Calculated properties

compound & space group & case & theory & result \\
\hline
Cd$_{2}$HgZnS$_{4}$ & Cm & - & MACE-MPA-0 (machine-learned potential) & Voigt–Reuss–Hill shear modulus 17.85 GPa; Young's modulus (Voigt–Reuss–Hill average) 48.19 GPa; Poisson's ratio (Hill) 0.349; polycrystalline longitudinal sound velocity 3.860 km/s; transverse elastic wave velocity in the polycrystal 1.857 km/s; θ$_{D}$ from elastic constants 213.1 K \\
Cu$_{3}$AgPb$_{2}$Te$_{6}$ & P1 & [001] axis strained uniaxially by +3% & HSE06 & calculated VBM–CBM gap 0.00 eV \\
BeCd$_{5}$Te$_{6}$ & P3m1 & - & B1WC & calculated minimum vertical band gap 1.662 eV \\
Cs2Na2HgSb2 & R-3m & - & PBEsol & elastic constant C$_{11}$ 19.07 GPa; elastic constant C$_{12}$ 6.47 GPa; elastic constant C$_{13}$ 7.94 GPa; elastic constant C$_{33}$ 29.66 GPa; elastic constant C$_{44}$ -2.10 GPa \\